## TaRa2TlO6 in Fm-3m
r²SCAN results
magnetic moment per atom: 0.00 μB per atom

## Ti4In2CN in P-3m1
PBEsol results
magnetic moment per atom: 0.00 μB per atom